Computed values

ordered Ga0.5Al0.5N (P3m1)
functional: r²SCAN
harmonic average of the effective mass of holes over crystal directions: 0.695 m0

magnesium hafnate (P4mm)
functional: LDA
remark: doubtful
harmonic average of the effective mass of holes over crystal directions: 1.642 m0

Mg2ZrGeO6 (R3)
functional: PBE
remark: doubtful
harmonic average of the effective mass of holes over crystal directions: 4.524 m0

ordered Hf0.5Zr0.5S2, atomically thin sheet, fixed HfTiS4 cell
functional: r²SCAN
harmonic average of the effective mass of holes over crystal directions: 0.255 m0

rhombohedral potassium metaniobate (R3m), uniaxially strained by -2% along [11-20]
functional: PBEsol
remark: doubtful
harmonic average of the effective mass of holes over crystal directions: 1.481 m0

YSc2GaN4 (I4/mmm)
functional: r²SCAN
harmonic average of the effective mass of holes over crystal directions: 0.426 m0

Hf2ZrSnO8 (R3m)
functional: r²SCAN
harmonic average of the effective mass of holes over crystal directions: 0.906 m0

YNbO4 (P-4m2), at 5 GPa
functional: SCAN
remark: doubtful
harmonic average of the effective mass of holes over crystal directions: 1.348 m0

Ga2In3BN6 (Cm)
functional: PBE
harmonic average of the effective mass of holes over crystal directions: 0.180 m0

h-boron nitride, uniaxially strained by +2% along [0001]
functional: GLLB-SC
remark: doubtful
harmonic average of the effective mass of holes over crystal directions: 1.461 m0

ordered Mg0.2Zn0.8O (I-4m2)
functional: LDA
harmonic average of the effective mass of holes over crystal directions: 0.626 m0

In7P6As (Cm)
functional: r²SCAN+D3(BJ)-ATM
harmonic average of the effective mass of holes over crystal directions: 0.154 m0

ordered In1.5Al0.5O3 (R3), strained +1.8% in shear between [1-100] and [0001]
functional: PBEsol
remark: doubtful
harmonic average of the effective mass of holes over crystal directions: 1.657 m0

cubic KSF
functional: LDA
remark: doubtful
harmonic average of the effective mass of holes over crystal directions: 3.891 m0

α-Si3N4 (P31c), -2.25% biaxial strain in the (0001) plane
functional: LDA
harmonic average of the effective mass of holes over crystal directions: 1.540 m0

MgSn3Zn2O6 (Pm)
functional: revPBE+D3(BJ)
remark: doubtful
harmonic average of the effective mass of holes over crystal directions: 1.469 m0

LaZnPO (P4/nmm), +0.5% biaxial strain parallel to (100)
functional: r²SCAN
harmonic average of the effective mass of holes over crystal directions: 0.439 m0
elastic strain energy: 0.445 meV/atom
average in-plane stress (tensile positive): 0.845 GPa

GaBN2 (P3m1)
functional: MS2
harmonic average of the effective mass of holes over crystal directions: 0.654 m0

zinc aluminate spinel (Fd-3m), -1.2% biaxial strain parallel to (001)
functional: PBEsol
remark: doubtful
harmonic average of the effective mass of holes over crystal directions: 0.884 m0

ordered Na0.5Li0.5O (P63/mmc)
functional: optB86b-vdW
remark: doubtful
harmonic average of the effective mass of holes over crystal directions: 2.291 m0

In3GaSe2S2 (P3m1), -3% biaxial strain in the (0001) plane
functional: PBE+D3(BJ)
harmonic average of the effective mass of holes over crystal directions: 0.329 m0
elastic strain energy: 14.71 meV/atom
average in-plane stress (tensile positive): -3.046 GPa

KCuO (I4/mmm)
functional: RPBE
remark: doubtful
harmonic average of the effective mass of holes over crystal directions: 4.629 m0

Si2GeO6 (C2)
functional: vdW-DF2
remark: doubtful
harmonic average of the effective mass of holes over crystal directions: 3.711 m0

Al4AsSb3 (I-42m), +2.4% biaxial strain in the (001) plane, other dimensions held
functional: PBEsol
harmonic average of the effective mass of holes over crystal directions: 0.152 m0
elastic strain energy: 12.01 meV/atom
average in-plane stress (tensile positive): 2.802 GPa

MgZn6Se7 (R3m), (0001) biaxial strain, ε∥ = +1.6%, ε⊥ = 0
functional: PBE+D3(BJ)
harmonic average of the effective mass of holes over crystal directions: 0.301 m0

YOI (P4/nmm), on the lattice of BiOI
functional: PBE+D3(BJ)
harmonic average of the effective mass of holes over crystal directions: 0.705 m0

kyanite (Al2SiO5), at 1.5 GPa
functional: PBEsol+D3
harmonic average of the effective mass of holes over crystal directions: 2.396 m0

ScBi2AlO6 (R3)
functional: PBEsol
remark: doubtful
harmonic average of the effective mass of holes over crystal directions: 1.862 m0

ScFeCl6, sheet
functional: PW91
remark: doubtful
harmonic average of the effective mass of holes over crystal directions: 4.163 m0

ordered Sn0.5Ge0.5O (Cmc21)
functional: rev-vdW-DF2
harmonic average of the effective mass of holes over crystal directions: 1.008 m0

germanium(II) selenide, atomically thin sheet
functional: PBEsol
harmonic average of the effective mass of holes over crystal directions: 0.119 m0

LaAlLu2O6 (Amm2)
functional: PBE
remark: doubtful
harmonic average of the effective mass of holes over crystal directions: 2.563 m0